Within CCSD(T) embedded in RPA+, Na diffusing interstitially in rutile germanium dioxide (q = +1) (remark: this method missed its lab check) is found to have a diffusion barrier along [0 0 1] of 0.22 eV.